DFT results

Task: estimate the DFT (r2SCAN) result for Sb substituting for Te (site 3 of 5) in W4Se3Te5 in P3m1 (1 in 15) (remark: doubtful: it includes the strain energy of another functional's geometry).
Answer: substitution energy 1.24 eV